Computed values

Formula; Space group; Method; Remark; Formation enthalpy [eV atom⁻¹]
Fe3Rh; Fm-3m; MACE-MPA-0 (machine-learned potential); -; 0.0
NbP; I41md; SevenNet-l3i5 (machine-learned potential); -; -1.0
lead hafnium titanium oxide (Pb3HfTi2O9); Pmm2; DFT (PBE); -; -2.4
intermetallic PtNi5; C2/m; DFT (PBE); -; 0.0
titanium molybdenum selenide (TiMoSe4); Imma; DFT (PBE); -; -0.7
O8PbSiSn2; I-4m2; r2SCAN meta-GGA; doubtful: it includes the strain energy of another functional's geometry; -1.7
GeMgN4Si2; I-4; MACE-MPA-0 (machine-learned potential); -; -0.7
yttrium lutetium scandium oxide (YLuSc2O6); I-42m; DFT (PBE); -; -3.3